At the AM05 level, Ti₄CrWGa₄ [P4/m] (remark: doubtful: it includes the strain energy of another functional's geometry) shows an energy relative to the composition-weighted average of Ti₂CrGa₂ and Ti₂WGa₂ in their P4/mbm forms of -16.84 meV per atom.